Relaxed structures from a DFT study of these cases:
- H2 adsorbed on a full inhibitor layer of trimethylamine (bound by NMe3 → C3H8N* + ½ H2; 3.4 per nm²) on bare W(110)
- the reaction C3H8N* + H2 → NMe3 + H* at a full inhibitor layer of trimethylamine (bound by NMe3 → C3H8N* + ½ H2; 3.4 per nm²) on bare W(110)

They can include metastable forms and reference structures, such as a clean host or a free molecule. Learned potentials proposed many of the starting structures, and made any amorphous part.

A slab (C15H42N5W84), relaxed in r2SCAN+rVV10 with the first 42 atoms held:
146
Lattice="12.9382 0 0 -5.9863 11.47 0 0 0 27.5" pbc="T T F"
W 3.862 0.273 6
W 11.586 0.819 6
W 6.373 1.365 6
W 1.159 1.912 6
W 8.883 2.458 6
W 3.669 3.004 6
W -1.545 3.55 6
W 6.179 4.096 6
W 0.965 4.643 6
W 8.69 5.189 6
W 3.476 5.735 6
W -1.738 6.281 6
W 5.986 6.827 6
W 0.772 7.374 6
W 8.497 7.92 6
W 3.283 8.466 6
W -1.931 9.012 6
W 5.793 9.558 6
W 0.579 10.104 6
W -4.635 10.651 6
W 3.09 11.197 6
W 0 0 8.235
W 7.724 0.546 8.235
W 2.51 1.092 8.235
W 10.235 1.639 8.235
W 5.021 2.185 8.235
W -0.193 2.731 8.235
W 7.531 3.277 8.235
W 2.317 3.823 8.235
W 10.042 4.37 8.235
W 4.828 4.916 8.235
W -0.386 5.462 8.235
W 7.338 6.008 8.235
W 2.124 6.554 8.235
W -3.09 7.101 8.235
W 4.635 7.647 8.235
W -0.579 8.193 8.235
W 7.145 8.739 8.235
W 1.931 9.285 8.235
W -3.283 9.832 8.235
W 4.441 10.378 8.235
W -0.772 10.924 8.235
W 3.859 0.268 10.479
W 11.599 0.833 10.474
W 6.367 1.363 10.48
W 1.157 1.91 10.465
W 8.894 2.458 10.46
W 3.672 2.999 10.479
W -1.541 3.556 10.482
W 6.177 4.095 10.481
W 0.966 4.632 10.479
W 8.678 5.187 10.48
W 3.473 5.743 10.469
W -1.738 6.271 10.463
W 5.99 6.821 10.482
W 0.775 7.382 10.48
W 8.492 7.915 10.481
W 3.279 8.463 10.481
W -1.937 9.009 10.478
W 5.782 9.558 10.461
W 0.581 10.1 10.46
W -4.633 10.645 10.483
W 3.079 11.185 10.473
W 0.006 0.025 12.619
W 7.737 0.554 12.61
W 2.497 1.071 12.641
W 10.21 1.625 12.612
W 7.538 3.244 12.642
W 2.345 3.846 12.615
W 4.821 4.873 12.63
W -3.117 7.092 12.628
W -0.595 8.19 12.614
W 7.104 8.712 12.642
W 4.468 10.416 12.609
W -0.788 10.884 12.631
W 5.006 2.12 12.741
W -0.199 2.716 12.731
W 10.062 4.361 12.656
W -0.394 5.481 12.655
W 7.316 5.959 12.743
W 2.122 6.53 12.652
W 4.629 7.694 12.653
W 1.928 9.305 12.729
W -3.315 9.798 12.747
C 4.228 0.796 14.362
C 6.49 4.619 14.356
C 2.957 7.664 14.442
C -4.156 8.465 14.355
C -1.222 4.44 14.486
H 3.159 0.756 14.715
H 6.902 3.614 14.665
H 10.62 4.359 14.718
H 5.413 4.573 14.689
H -3.71 7.485 14.692
H 4.045 7.752 14.712
H 7.701 8.388 14.675
H -1.343 11.252 14.653
N -0.599 3.139 14.925
N 2.312 8.938 14.919
N 4.96 1.856 15.089
H 10.478 2.154 15.092
N 7.202 5.684 15.103
H 2.59 6.814 15.053
N -3.503 9.58 15.08
H 4.163 9.942 15.089
H 6.675 0.667 15.233
H -0.889 5.254 15.158
H 1.224 4.101 15.293
H 8.823 4.396 15.339
H 0.513 7.925 15.277
H -1.746 8.485 15.341
H -5.309 10.627 15.267
H 3.287 3.071 15.36
H 5.484 6.832 15.37
C 11.406 2.281 15.668
C 3.237 9.801 15.662
H 11.857 1.3 15.819
C 0.567 3.38 15.785
C 1.152 8.659 15.776
H 2.777 10.777 15.817
C 6.08 1.326 15.869
H 1.102 2.439 15.92
C 8.288 5.144 15.923
C -2.41 9.115 15.935
H 0.59 9.583 15.915
C -4.453 10.351 15.887
C 4.095 2.652 15.958
C 6.312 6.459 15.966
H 6.712 2.147 16.214
H 8.976 5.94 16.212
H -1.851 9.971 16.316
H -3.971 11.259 16.254
H 4.673 3.466 16.398
H 6.855 7.306 16.39
H 11.157 2.741 16.636
H 3.492 9.339 16.628
H 5.707 0.769 16.743
H 1.483 8.266 16.748
H -4.792 9.755 16.747
H 3.686 2.033 16.771
H 0.246 3.775 16.76
H 7.881 4.671 16.83
H 5.931 5.835 16.787
H -2.808 8.544 16.787
H 2.894 5.335 17.01
H 2.826 5.256 17.747

A slab (C12H33N4W84), relaxed in r2SCAN+rVV10 with the first 42 atoms held:
133
Lattice="12.9382 0 0 -5.9863 11.47 0 0 0 27.5" pbc="T T F"
W 3.862 0.273 6
W 11.586 0.819 6
W 6.373 1.365 6
W 1.159 1.912 6
W 8.883 2.458 6
W 3.669 3.004 6
W -1.545 3.55 6
W 6.179 4.096 6
W 0.965 4.643 6
W 8.69 5.189 6
W 3.476 5.735 6
W -1.738 6.281 6
W 5.986 6.827 6
W 0.772 7.374 6
W 8.497 7.92 6
W 3.283 8.466 6
W -1.931 9.012 6
W 5.793 9.558 6
W 0.579 10.104 6
W -4.635 10.651 6
W 3.09 11.197 6
W 0 0 8.235
W 7.724 0.546 8.235
W 2.51 1.092 8.235
W 10.235 1.639 8.235
W 5.021 2.185 8.235
W -0.193 2.731 8.235
W 7.531 3.277 8.235
W 2.317 3.823 8.235
W 10.042 4.37 8.235
W 4.828 4.916 8.235
W -0.386 5.462 8.235
W 7.338 6.008 8.235
W 2.124 6.554 8.235
W -3.09 7.101 8.235
W 4.635 7.647 8.235
W -0.579 8.193 8.235
W 7.145 8.739 8.235
W 1.931 9.285 8.235
W -3.283 9.832 8.235
W 4.441 10.378 8.235
W -0.772 10.924 8.235
W 3.861 0.267 10.477
W 11.596 0.828 10.481
W 6.367 1.366 10.478
W 1.157 1.91 10.46
W 8.89 2.457 10.466
W 3.67 2.995 10.48
W -1.542 3.554 10.479
W 6.179 4.094 10.48
W 0.963 4.629 10.482
W 8.675 5.19 10.477
W 3.464 5.738 10.458
W -1.734 6.272 10.464
W 5.986 6.822 10.48
W 0.769 7.372 10.474
W 8.496 7.917 10.478
W 3.286 8.466 10.48
W -1.937 9.01 10.474
W 5.784 9.562 10.46
W 0.588 10.097 10.464
W -4.633 10.649 10.48
W 3.086 11.197 10.474
W 0.007 0.019 12.62
W 7.737 0.556 12.627
W 2.5 1.074 12.638
W 10.207 1.61 12.616
W 7.53 3.252 12.643
W 2.31 3.828 12.625
W 4.82 4.903 12.638
W 2.117 6.556 12.647
W -3.107 7.094 12.62
W 4.646 7.683 12.622
W -0.564 8.19 12.621
W 7.121 8.722 12.637
W 1.931 9.282 12.636
W 4.45 10.377 12.637
W -0.777 10.883 12.634
W 5.01 2.126 12.738
W -0.205 2.712 12.729
W 10.058 4.356 12.652
W -0.41 5.466 12.668
W 7.309 5.975 12.748
W -3.303 9.794 12.744
H 3.108 5.156 13.739
C 4.219 0.805 14.362
C 6.477 4.661 14.376
C -4.106 8.454 14.356
C -1.247 4.446 14.498
H 3.146 0.771 14.703
H 6.93 3.695 14.723
H 10.582 4.339 14.689
H 5.402 4.573 14.688
H -3.657 7.469 14.675
H 7.762 8.386 14.692
H -1.351 11.278 14.678
N -0.631 3.137 14.922
N 4.941 1.884 15.07
H 10.443 2.151 15.081
N 7.106 5.799 15.083
N -3.43 9.561 15.069
H -0.961 5.242 15.211
H 5.282 6.839 15.217
H 6.668 0.7 15.256
H 3.238 3.063 15.329
H 1.195 4.093 15.312
H -1.653 8.464 15.288
H -5.227 10.616 15.307
H 8.835 4.688 15.436
C 11.368 2.28 15.66
H 11.817 1.3 15.819
C 0.533 3.369 15.79
C 6.062 1.372 15.868
H 1.061 2.424 15.921
C 4.06 2.677 15.929
C 6.13 6.58 15.854
C -2.312 9.089 15.894
C -4.358 10.33 15.904
C 8.177 5.36 15.982
H 6.683 2.201 16.206
H 6.594 7.499 16.213
H 8.746 6.222 16.333
H -1.744 9.942 16.268
H -3.862 11.231 16.269
H 4.618 3.513 16.354
H 11.111 2.744 16.624
H 5.683 0.827 16.744
H 5.779 5.998 16.717
H -2.691 8.513 16.75
H 3.67 2.062 16.753
H 0.206 3.755 16.765
H -4.68 9.729 16.767
H 7.753 4.837 16.851

A slab (C12H33N4W84), relaxed in r2SCAN+rVV10 with the first 42 atoms held:
133
Lattice="12.9382 0 0 -5.9863 11.47 0 0 0 27.5" pbc="T T F"
W 3.862 0.273 6
W 11.586 0.819 6
W 6.373 1.366 6
W 1.159 1.912 6
W 8.883 2.458 6
W 3.669 3.004 6
W -1.545 3.55 6
W 6.18 4.096 6
W 0.966 4.643 6
W 8.69 5.189 6
W 3.476 5.735 6
W -1.738 6.281 6
W 5.986 6.827 6
W 0.772 7.374 6
W 8.497 7.92 6
W 3.283 8.466 6
W -1.931 9.012 6
W 5.793 9.558 6
W 0.579 10.104 6
W -4.635 10.651 6
W 3.09 11.197 6
W 0 0 8.235
W 7.724 0.546 8.235
W 2.51 1.092 8.235
W 10.235 1.639 8.235
W 5.021 2.185 8.235
W -0.193 2.731 8.235
W 7.531 3.277 8.235
W 2.317 3.823 8.235
W 10.042 4.37 8.235
W 4.828 4.916 8.235
W -0.386 5.462 8.235
W 7.338 6.008 8.235
W 2.124 6.554 8.235
W -3.09 7.1 8.235
W 4.635 7.647 8.235
W -0.579 8.193 8.235
W 7.145 8.739 8.235
W 1.931 9.285 8.235
W -3.283 9.832 8.235
W 4.442 10.378 8.235
W -0.772 10.924 8.235
W 3.86 0.268 10.477
W 11.594 0.825 10.479
W 6.364 1.365 10.479
W 1.155 1.907 10.461
W 8.89 2.457 10.468
W 3.67 2.996 10.48
W -1.539 3.556 10.486
W 6.179 4.092 10.477
W 0.964 4.628 10.487
W 8.677 5.189 10.475
W 3.465 5.739 10.456
W -1.735 6.269 10.464
W 5.986 6.821 10.477
W 0.768 7.369 10.476
W 8.496 7.915 10.477
W 3.286 8.466 10.476
W -1.938 9.01 10.473
W 5.784 9.559 10.46
W 0.586 10.098 10.461
W -4.634 10.647 10.48
W 3.084 11.196 10.473
W 0.001 0.009 12.621
W 7.732 0.555 12.629
W 2.492 1.07 12.641
W 10.203 1.606 12.617
W 7.533 3.246 12.644
W 2.325 3.817 12.625
W 4.812 4.897 12.621
W 2.126 6.564 12.635
W -3.102 7.086 12.62
W 4.636 7.663 12.623
W -0.57 8.199 12.62
W 7.119 8.716 12.634
W 1.918 9.279 12.632
W 4.442 10.369 12.635
W -0.781 10.892 12.634
W 5.003 2.135 12.738
W -0.218 2.683 12.727
W 10.065 4.355 12.656
W -0.418 5.465 12.711
W 7.31 5.974 12.74
W -3.31 9.791 12.743
H 1.312 5.241 13.718
C 4.215 0.803 14.36
C 6.446 4.663 14.357
C -4.108 8.444 14.353
C -1.275 4.464 14.543
H 3.141 0.769 14.699
H 6.883 3.696 14.719
H 10.548 4.315 14.681
H 5.358 4.592 14.653
H -3.656 7.458 14.669
H 7.763 8.371 14.695
H -1.356 11.275 14.677
N -0.653 3.143 14.929
N 4.935 1.884 15.069
H 10.422 2.147 15.066
N 7.074 5.798 15.072
N -3.429 9.55 15.065
H 5.247 6.835 15.197
H 6.66 0.697 15.254
H 3.227 3.054 15.332
H -1.062 5.218 15.321
H -1.655 8.448 15.281
H -5.225 10.606 15.311
H 1.181 4.077 15.378
H 8.79 4.67 15.438
C 11.344 2.27 15.649
H 11.795 1.29 15.798
C 0.502 3.348 15.816
C 6.098 6.585 15.835
C 6.057 1.373 15.865
H 1.022 2.396 15.933
C 4.054 2.674 15.93
C -2.309 9.078 15.888
C -4.356 10.316 15.906
C 8.137 5.354 15.976
H 6.683 2.202 16.196
H 6.56 7.509 16.185
H 4.608 3.516 16.347
H 8.716 6.213 16.32
H -1.736 9.93 16.256
H -3.859 11.215 16.274
H 11.079 2.72 16.618
H 5.68 0.834 16.746
H 5.746 6.011 16.703
H -2.686 8.506 16.747
H 3.673 2.059 16.758
H 0.165 3.713 16.796
H 7.706 4.845 16.85
H -4.677 9.711 16.765

A slab (C15H40N5W84), relaxed in r2SCAN+rVV10 with the first 42 atoms held:
144
Lattice="12.9382 0 0 -5.9863 11.47 0 0 0 27.5" pbc="T T F"
W 3.862 0.273 6
W 11.586 0.819 6
W 6.373 1.365 6
W 1.159 1.912 6
W 8.883 2.458 6
W 3.669 3.004 6
W -1.545 3.55 6
W 6.179 4.096 6
W 0.965 4.643 6
W 8.69 5.189 6
W 3.476 5.735 6
W -1.738 6.281 6
W 5.986 6.827 6
W 0.772 7.374 6
W 8.497 7.92 6
W 3.283 8.466 6
W -1.931 9.012 6
W 5.793 9.558 6
W 0.579 10.104 6
W -4.635 10.651 6
W 3.09 11.197 6
W 0 0 8.235
W 7.724 0.546 8.235
W 2.51 1.092 8.235
W 10.235 1.639 8.235
W 5.021 2.185 8.235
W -0.193 2.731 8.235
W 7.531 3.277 8.235
W 2.317 3.823 8.235
W 10.042 4.37 8.235
W 4.828 4.916 8.235
W -0.386 5.462 8.235
W 7.338 6.008 8.235
W 2.124 6.554 8.235
W -3.09 7.101 8.235
W 4.635 7.647 8.235
W -0.579 8.193 8.235
W 7.145 8.739 8.235
W 1.931 9.285 8.235
W -3.283 9.832 8.235
W 4.441 10.378 8.235
W -0.772 10.924 8.235
W 3.858 0.268 10.478
W 11.598 0.832 10.475
W 6.367 1.362 10.479
W 1.157 1.909 10.463
W 8.895 2.458 10.459
W 3.673 2.999 10.478
W -1.539 3.556 10.483
W 6.178 4.093 10.479
W 0.968 4.633 10.48
W 8.679 5.187 10.479
W 3.473 5.742 10.468
W -1.738 6.272 10.463
W 5.991 6.82 10.482
W 0.774 7.381 10.48
W 8.492 7.915 10.481
W 3.276 8.462 10.484
W -1.939 9.009 10.477
W 5.781 9.555 10.461
W 0.579 10.102 10.459
W -4.635 10.646 10.482
W 3.08 11.185 10.472
W 0.003 0.026 12.62
W 7.736 0.55 12.614
W 2.496 1.072 12.641
W 10.211 1.624 12.613
W 7.543 3.24 12.641
W 2.346 3.847 12.612
W 4.827 4.87 12.625
W -3.119 7.094 12.626
W -0.593 8.189 12.612
W 7.098 8.711 12.643
W 4.462 10.409 12.613
W -0.791 10.886 12.632
W 5.007 2.121 12.74
W -0.199 2.713 12.729
W 10.066 4.36 12.654
W -0.393 5.484 12.664
W 7.319 5.957 12.743
W 2.132 6.531 12.669
W 4.623 7.691 12.652
W 1.927 9.312 12.72
W -3.317 9.8 12.744
C 4.223 0.801 14.362
C 6.493 4.618 14.357
C -4.16 8.467 14.352
C -1.229 4.487 14.502
C 2.971 7.573 14.49
H 3.153 0.76 14.71
H 6.903 3.613 14.664
H 10.603 4.355 14.684
H 5.417 4.575 14.69
H -3.714 7.488 14.691
H 4.073 7.759 14.665
H 7.697 8.389 14.672
H -1.347 11.26 14.658
N -0.593 3.188 14.929
N 2.304 8.857 14.919
N 4.952 1.864 15.089
H 10.501 2.178 15.12
N 7.21 5.682 15.101
N -3.509 9.584 15.076
H 4.128 9.903 15.126
H 6.671 0.683 15.245
H -0.972 5.283 15.226
H 2.741 6.776 15.223
H 0.498 7.845 15.238
H 3.267 3.064 15.347
H 1.232 4.159 15.272
H 8.816 4.374 15.342
H -1.752 8.488 15.339
H -5.317 10.629 15.26
H 5.499 6.842 15.37
C 11.427 2.329 15.69
C 3.202 9.73 15.689
C 0.578 3.445 15.778
C 1.129 8.576 15.753
C 6.068 1.339 15.878
H 11.894 1.358 15.857
H 1.112 2.507 15.929
C 8.297 5.14 15.918
C -2.416 9.119 15.932
H 0.567 9.5 15.894
C -4.461 10.354 15.881
H 2.718 10.691 15.86
C 4.077 2.658 15.951
C 6.326 6.464 15.963
H 6.693 2.161 16.229
H 9.001 5.931 16.184
H -3.98 11.262 16.248
H -1.857 9.976 16.311
H 4.644 3.481 16.388
H 6.876 7.308 16.384
H 3.458 9.256 16.649
H 5.691 0.777 16.746
H 11.176 2.802 16.652
H 0.26 3.857 16.747
H 1.442 8.171 16.727
H -4.802 9.758 16.741
H 3.672 2.039 16.766
H 7.895 4.691 16.838
H 5.945 5.844 16.788
H -2.814 8.549 16.784

A slab (C12H33N4W84), relaxed in r2SCAN+rVV10 with the first 42 atoms held:
133
Lattice="12.9382 0 0 -5.9863 11.47 0 0 0 27.5" pbc="T T F"
W 3.862 0.273 6
W 11.586 0.819 6
W 6.373 1.365 6
W 1.159 1.912 6
W 8.883 2.458 6
W 3.669 3.004 6
W -1.545 3.55 6
W 6.179 4.096 6
W 0.965 4.643 6
W 8.69 5.189 6
W 3.476 5.735 6
W -1.738 6.281 6
W 5.986 6.827 6
W 0.772 7.374 6
W 8.497 7.92 6
W 3.283 8.466 6
W -1.931 9.012 6
W 5.793 9.558 6
W 0.579 10.104 6
W -4.635 10.651 6
W 3.09 11.197 6
W 0 0 8.235
W 7.724 0.546 8.235
W 2.51 1.092 8.235
W 10.235 1.639 8.235
W 5.021 2.185 8.235
W -0.193 2.731 8.235
W 7.531 3.277 8.235
W 2.317 3.823 8.235
W 10.042 4.37 8.235
W 4.828 4.916 8.235
W -0.386 5.462 8.235
W 7.338 6.008 8.235
W 2.124 6.554 8.235
W -3.09 7.101 8.235
W 4.635 7.647 8.235
W -0.579 8.193 8.235
W 7.145 8.739 8.235
W 1.931 9.285 8.235
W -3.283 9.832 8.235
W 4.441 10.378 8.235
W -0.772 10.924 8.235
W 3.856 0.268 10.479
W 11.59 0.823 10.475
W 6.368 1.362 10.479
W 1.151 1.915 10.466
W 8.894 2.452 10.459
W 3.674 2.998 10.474
W -1.544 3.555 10.477
W 6.18 4.09 10.484
W 0.974 4.648 10.47
W 8.686 5.188 10.481
W 3.476 5.741 10.472
W -1.732 6.277 10.457
W 5.994 6.819 10.48
W 0.775 7.386 10.484
W 8.491 7.917 10.479
W 3.277 8.46 10.481
W -1.94 9.009 10.482
W 5.779 9.557 10.462
W 0.575 10.101 10.458
W -4.636 10.644 10.482
W 3.08 11.189 10.474
W -0.006 0.025 12.628
W 7.728 0.535 12.608
W 2.48 1.072 12.635
W 10.236 1.633 12.646
W -0.172 2.748 12.631
W 2.342 3.85 12.623
W 10.077 4.398 12.629
W 4.825 4.869 12.627
W -0.377 5.476 12.627
W -3.105 7.068 12.64
W -0.583 8.192 12.619
W 7.102 8.717 12.641
W 4.457 10.415 12.61
W -0.796 10.884 12.634
W 4.996 2.13 12.744
W 7.52 3.231 12.661
W 7.316 5.965 12.739
W 2.14 6.541 12.679
W 4.621 7.688 12.653
W 1.934 9.313 12.723
W -3.32 9.795 12.748
H 9.255 3.045 13.704
C 4.183 0.805 14.356
C 6.534 4.621 14.377
C -4.16 8.469 14.358
C 2.981 7.584 14.496
H 3.111 0.734 14.69
H 6.942 3.614 14.687
H 5.468 4.577 14.724
H -3.72 7.495 14.705
H 4.084 7.757 14.679
H 7.695 8.393 14.67
H -1.36 11.284 14.673
N 2.318 8.873 14.915
N 4.859 1.906 15.077
N 7.259 5.694 15.088
N -3.514 9.594 15.07
H 4.148 9.915 15.113
H 9.043 4.582 15.242
H 2.732 6.788 15.222
H 6.633 0.814 15.296
H 3.068 2.979 15.305
H 0.517 7.856 15.26
H -5.33 10.634 15.254
H 5.513 6.788 15.424
H -1.755 8.499 15.351
C 3.219 9.751 15.675
C 1.141 8.604 15.754
H 2.74 10.717 15.833
C 5.968 1.428 15.908
C 3.927 2.678 15.907
C 8.394 5.19 15.871
C -2.421 9.137 15.932
H 0.576 9.529 15.87
C -4.469 10.368 15.871
C 6.381 6.45 15.983
H -3.995 11.283 16.229
H 6.53 2.279 16.297
H 4.427 3.569 16.287
H 8.973 6.031 16.255
H -1.864 9.998 16.306
H 6.912 7.319 16.374
H 3.472 9.288 16.64
H 8.032 4.591 16.718
H 1.455 8.226 16.738
H -4.802 9.777 16.736
H 5.584 0.841 16.755
H 3.588 2.072 16.759
H 6.063 5.821 16.827
H -2.821 8.576 16.789

A slab (C12H33N4W84), relaxed in r2SCAN+rVV10 with the first 42 atoms held:
133
Lattice="12.9382 0 0 -5.9863 11.47 0 0 0 27.5" pbc="T T F"
W 3.862 0.273 6
W 11.586 0.819 6
W 6.373 1.366 6
W 1.159 1.912 6
W 8.883 2.458 6
W 3.669 3.004 6
W -1.545 3.55 6
W 6.18 4.096 6
W 0.966 4.643 6
W 8.69 5.189 6
W 3.476 5.735 6
W -1.738 6.281 6
W 5.986 6.827 6
W 0.772 7.374 6
W 8.497 7.92 6
W 3.283 8.466 6
W -1.931 9.012 6
W 5.793 9.558 6
W 0.579 10.104 6
W -4.635 10.651 6
W 3.09 11.197 6
W 0 0 8.235
W 7.724 0.546 8.235
W 2.51 1.092 8.235
W 10.235 1.639 8.235
W 5.021 2.185 8.235
W -0.193 2.731 8.235
W 7.531 3.277 8.235
W 2.317 3.823 8.235
W 10.042 4.37 8.235
W 4.828 4.916 8.235
W -0.386 5.462 8.235
W 7.338 6.008 8.235
W 2.124 6.554 8.235
W -3.09 7.1 8.235
W 4.635 7.647 8.235
W -0.579 8.193 8.235
W 7.145 8.739 8.235
W 1.931 9.285 8.235
W -3.283 9.832 8.235
W 4.442 10.378 8.235
W -0.772 10.924 8.235
W 3.856 0.271 10.48
W 11.59 0.823 10.474
W 6.366 1.363 10.475
W 1.15 1.916 10.467
W 8.894 2.45 10.459
W 3.672 3.001 10.473
W -1.544 3.554 10.48
W 6.179 4.094 10.479
W 0.974 4.648 10.472
W 8.688 5.187 10.483
W 3.477 5.744 10.473
W -1.732 6.277 10.459
W 5.994 6.819 10.48
W 0.777 7.389 10.485
W 8.494 7.916 10.478
W 3.279 8.461 10.481
W -1.938 9.013 10.481
W 5.781 9.554 10.46
W 0.577 10.103 10.46
W -4.635 10.644 10.481
W 3.079 11.189 10.473
W -0.004 0.011 12.628
W 7.735 0.558 12.611
W 2.468 1.079 12.636
W 10.228 1.632 12.646
W 7.523 3.233 12.629
W 2.332 3.858 12.624
W 10.074 4.391 12.639
W 4.823 4.876 12.631
W -0.364 5.5 12.625
W -3.097 7.069 12.636
W -0.577 8.203 12.621
W 7.105 8.706 12.641
W 4.467 10.416 12.607
W -0.794 10.89 12.634
W 4.985 2.139 12.738
W -0.165 2.748 12.655
W 7.329 5.953 12.74
W 2.144 6.549 12.674
W 4.632 7.688 12.662
W 1.94 9.321 12.731
W -3.317 9.798 12.746
H 11.043 2.976 13.737
C 4.182 0.811 14.351
C 6.559 4.588 14.359
C -4.156 8.468 14.355
C 2.982 7.619 14.488
H 3.11 0.732 14.683
H 6.98 3.583 14.659
H 5.495 4.545 14.714
H -3.715 7.496 14.706
H 4.081 7.755 14.709
H 7.697 8.39 14.667
H -1.355 11.293 14.669
N 2.325 8.906 14.919
N 4.846 1.918 15.072
N 7.288 5.658 15.076
N -3.514 9.595 15.067
H 4.162 9.934 15.113
H 9.032 4.49 15.197
H 2.682 6.803 15.172
H 6.634 0.849 15.299
H 3.04 2.965 15.296
H 0.522 7.891 15.267
H -1.751 8.507 15.349
H -5.332 10.633 15.251
H 5.542 6.742 15.437
C 3.233 9.78 15.676
C 8.433 5.142 15.836
C 1.15 8.637 15.761
H 2.76 10.75 15.829
C 5.957 1.452 15.908
C 3.906 2.684 15.898
C -2.42 9.142 15.931
H 0.587 9.563 15.879
C -4.471 10.368 15.868
C 6.419 6.408 15.985
H 9.054 5.97 16.177
H -3.999 11.283 16.226
H 6.505 2.308 16.304
H 4.393 3.589 16.265
H -1.866 10.005 16.304
H 6.952 7.279 16.369
H 3.481 9.319 16.643
H 8.081 4.574 16.709
H 1.466 8.258 16.743
H -4.804 9.776 16.732
H 5.575 0.857 16.75
H 3.58 2.082 16.758
H 6.115 5.777 16.832
H -2.819 8.58 16.787

A slab (C15H40N5W84), relaxed in r2SCAN+rVV10 with the first 42 atoms held:
144
Lattice="12.9382 0 0 -5.9863 11.47 0 0 0 27.5" pbc="T T F"
W 3.862 0.273 6
W 11.586 0.819 6
W 6.373 1.365 6
W 1.159 1.912 6
W 8.883 2.458 6
W 3.669 3.004 6
W -1.545 3.55 6
W 6.179 4.096 6
W 0.965 4.643 6
W 8.69 5.189 6
W 3.476 5.735 6
W -1.738 6.281 6
W 5.986 6.827 6
W 0.772 7.374 6
W 8.497 7.92 6
W 3.283 8.466 6
W -1.931 9.012 6
W 5.793 9.558 6
W 0.579 10.104 6
W -4.635 10.651 6
W 3.09 11.197 6
W 0 0 8.235
W 7.724 0.546 8.235
W 2.51 1.092 8.235
W 10.235 1.639 8.235
W 5.021 2.185 8.235
W -0.193 2.731 8.235
W 7.531 3.277 8.235
W 2.317 3.823 8.235
W 10.042 4.37 8.235
W 4.828 4.916 8.235
W -0.386 5.462 8.235
W 7.338 6.008 8.235
W 2.124 6.554 8.235
W -3.09 7.101 8.235
W 4.635 7.647 8.235
W -0.579 8.193 8.235
W 7.145 8.739 8.235
W 1.931 9.285 8.235
W -3.283 9.832 8.235
W 4.441 10.378 8.235
W -0.772 10.924 8.235
W 3.858 0.269 10.478
W 11.598 0.833 10.475
W 6.367 1.362 10.479
W 1.157 1.91 10.463
W 8.894 2.458 10.46
W 3.673 2.999 10.478
W -1.54 3.556 10.482
W 6.178 4.093 10.479
W 0.967 4.634 10.48
W 8.679 5.187 10.479
W 3.473 5.742 10.468
W -1.737 6.272 10.463
W 5.99 6.82 10.481
W 0.774 7.381 10.48
W 8.492 7.915 10.481
W 3.277 8.462 10.483
W -1.939 9.009 10.477
W 5.781 9.555 10.461
W 0.579 10.102 10.459
W -4.635 10.646 10.482
W 3.079 11.185 10.472
W 0.003 0.025 12.618
W 7.735 0.551 12.613
W 2.495 1.072 12.64
W 10.21 1.623 12.611
W 7.542 3.241 12.641
W 2.346 3.847 12.612
W 4.827 4.87 12.625
W -3.117 7.092 12.625
W -0.592 8.189 12.612
W 7.099 8.711 12.643
W 4.463 10.411 12.611
W -0.791 10.886 12.632
W 5.006 2.123 12.739
W -0.199 2.716 12.731
W 10.065 4.359 12.655
W -0.391 5.482 12.66
W 7.32 5.958 12.742
W 2.132 6.532 12.667
W 4.624 7.692 12.652
W 1.927 9.311 12.721
W -3.317 9.8 12.743
C 4.223 0.802 14.362
C 6.494 4.621 14.357
C -4.156 8.465 14.352
C -1.224 4.462 14.494
C 2.971 7.586 14.487
H 3.153 0.76 14.71
H 6.905 3.616 14.666
H 10.611 4.359 14.697
H 5.418 4.576 14.69
H -3.709 7.487 14.689
H 4.072 7.76 14.673
H 7.702 8.386 14.673
H -1.345 11.262 14.659
N -0.599 3.161 14.929
N 2.309 8.872 14.918
N 4.948 1.868 15.087
H 10.484 2.166 15.104
N 7.208 5.685 15.101
N -3.507 9.583 15.075
H 4.139 9.909 15.115
H 6.674 0.695 15.247
H -0.93 5.267 15.193
H 2.723 6.783 15.207
H 3.259 3.061 15.342
H 1.227 4.123 15.288
H 8.824 4.388 15.341
H 0.507 7.857 15.252
H -1.746 8.492 15.335
H -5.315 10.626 15.26
H 5.499 6.848 15.367
C 11.408 2.307 15.679
C 3.213 9.744 15.68
H 11.866 1.331 15.844
C 0.569 3.405 15.784
C 1.135 8.598 15.756
H 2.734 10.71 15.844
C 6.064 1.346 15.879
H 1.101 2.464 15.926
C 4.071 2.661 15.948
C 8.296 5.145 15.92
C -2.412 9.12 15.929
H 0.57 9.521 15.881
C -4.458 10.352 15.881
C 6.323 6.468 15.963
H 6.683 2.171 16.235
H 8.991 5.941 16.196
H -3.978 11.261 16.247
H -1.855 9.978 16.31
H 4.634 3.489 16.38
H 6.874 7.309 16.387
H 11.155 2.777 16.642
H 3.468 9.276 16.643
H 5.686 0.781 16.745
H 1.45 8.211 16.736
H -4.797 9.756 16.741
H 3.67 2.043 16.765
H 0.249 3.807 16.757
H 7.891 4.687 16.834
H 5.938 5.846 16.784
H -2.808 8.548 16.781
